At the r2SCAN on r2SCAN+rVV10 geometries level, a surface O atom (bonded to Si, and to Si of the adsorbate; level with the adsorbate-free surface's top heavy atom) beside the adsorbed product of the step O-SiMe2(NMe2)* + H → O-SiMe2(NMeCH2)* + H2 (earlier: SiMe2(NMe2)2 binds at O-H and loses NMe2 as HNMe2) on α-cristobalite SiO2(101) with 4.9 Q³ silanols/nm² (coverage = 0.61/nm2) (remark: the product may have lower forms) shows a ground-state Bader charge of O of -1.63 e and a QTAIM charge of O in the presence of the core hole, including the hole's charge of -0.91 e.
At the DFT-r2SCAN level, N on O's site in HfZrO4 in Pc (polar orthorhombic phase, Hf and Zr in alternate (001) planes, charge -1, on the O site with 2 Hf at 2.12 to 2.24 Å and 2 Zr at 2.15 to 2.26 Å) shows a Bader charge of one O atom 2.8 Å from the defect center of -1.32 e, a Bader charge of one O atom 2.9 Å from the defect center of -1.32 e, a Bader charge of one O atom 3.2 Å from the defect center of -1.33 e, a Bader charge of one O atom 3.4 Å from the defect center of -1.33 e, a mean Bader charge on 2 O atoms at 3.5 Å from the defect centre of -1.34 e and a Bader charge of one O atom 3.7 Å from the defect center of -1.33 e.
At the r2SCAN on r2SCAN+rVV10 geometries level, an O atom (bonded to H and C; donating an H bond to F) of intact adsorbed HCOOH on fluorinated m-HfO2(-111) at a coverage of 18.3 F atoms nm⁻² (coverage = 0.76/nm2) (remark: the surface is metastable, as it has a lower form; a bond of the surface opens) shows a ground-state Bader charge of O of -1.22 e, a QTAIM charge of O in the presence of the core hole, including the hole's charge of -0.71 e and a Bader electron gain ΔN of the adsorbate in response to core ionization (overestimates the transferred charge) of 0.14.
According to DFT-r2SCAN, Si on Al's site in alpha-Al2O3 in R-3c (charge +1, atom: O with 1 Si at 1.76 Å and 3 Al at 1.90 to 2.10 Å, 1.8 Å from the defect) has a ground-state Bader charge of O of -1.66 e and a Bader charge difference Δq of O (defective minus pristine crystal) of 0.01 e.
According to r2SCAN on r2SCAN+rVV10 geometries, a surface O atom (bonded to 2 H and Zn; donating an H bond to Br, donating an H bond to O; 0.6 Å above the adsorbate-free surface's top heavy atom) beside reacted HBr (split into Br (on Zn) and H (on O)) on hydroxylated wurtzite ZnO(0001), with 5.6 bridging OH per nm² (coverage 0.92 per nm²) (remark: the slab has an unscreened polarization field; other products may be lower) has a ground-state Bader charge of O of -1.33 e and a QTAIM charge of O in the presence of the core hole, including the hole's charge of -0.85 e.
At the DFT-r2SCAN level, the hydrogen interstitial complexed with sulfur replacing oxygen in beta-Ga2O3 (net charge +1, at the O lattice position having 3 Ga atoms 1.84 to 1.94 Å away) shows a Bader charge of one O atom 3.8 Å from the defect center of -1.30 e.
At the r2SCAN on r2SCAN+rVV10 geometries level, an O atom (in Cl2HMoO2; bonded to Mo, and to Si of the surface) of reacted MoO2Cl2 (turned into Cl2HMoO2 (with H from the slab, on Si)) on Si(110), with one H on each top Si atom (coverage 0.80 per nm²) (remark: other products may be lower) shows a ground-state Bader charge of O of -1.29 e.
At the DFT-r2SCAN level, indium replacing tin in rutile O2Sn in P42/mnm (charge -1, atom: O with 2 Sn at 2.01 to 2.03 Å and 1 In at 2.15 Å, 2.1 Å from the defect) shows a ground-state Bader charge of O of -1.29 e and a Bader charge difference Δq of O (defective minus pristine crystal) of 0.00 e.
According to r2SCAN on r2SCAN+rVV10 geometries, an O atom (in CH3O3S, which has no bond to the surface; bonded to S; accepting an H bond from O; one of 3 alike) of reacted MeSO3H (split into CH3O3S (with no bond to the surface) and H (on O)) on fully oxygen-covered TiN(111), with the O adatoms extending the N sublattice and a third of them carrying H (coverage = 1.08/nm2) (remark: an idealized termination; other products may be lower; the hole is probably overscreened in this small cell) has a QTAIM charge of O in the presence of the core hole, including the hole's charge of -0.75 e and a Bader electron gain ΔN of the adsorbate in response to core ionization (overestimates the transferred charge) of 0.18.
According to r2SCAN on r2SCAN+rVV10 geometries, an O atom (bonded to O, and to Ta of the surface; one of 2 alike) of intact adsorbed O2 on structurally distorted (100)-oriented cubic TaN with a bare surface (coverage = 0.65/nm2) (remark: the thin slab distorts; the surface is metastable, as it has a lower form; at best metastable, as a reacted form is lower) has a ground-state Bader charge of O of -0.58 e, a QTAIM charge of O in the presence of the core hole, including the hole's charge of -0.44 e and a Bader electron gain ΔN of the adsorbate in response to core ionization (overestimates the transferred charge) of 0.84.
According to r2SCAN on r2SCAN+rVV10 geometries, a surface O atom (bonded to Zn and Ga, and to Si of the adsorbate; 0.5 Å below the adsorbate-free surface's top heavy atom) beside reacted trisilylamine (split into H8NSi3 (on O) and H (on Ga)) on OH-terminated amorphous InGaZnO4 (6.9 OH nm⁻²) (coverage = 0.86/nm2) (remark: one small patch, and a learned potential made the glass; the surface is metastable, as it has a lower form; other products may be lower) has a ground-state Bader charge of O of -1.48 e and a QTAIM charge of O in the presence of the core hole, including the hole's charge of -0.88 e.